Computed values

ZrSiO4 (I41/amd), La on Zr's site next to La on Zr's site
functional: HSE06 hybrid DFT
remark: shallow levels aren't counted
most negative stable charge state: -2 e

rhombohedral AlLaO$_3$, defect pair of Mg substituting for Al and Sr substituting for La
functional: HSE06 hybrid DFT
remark: a level of Mg_Al–Sr_La may be missing; shallow levels aren't counted
most negative stable charge state: -2 e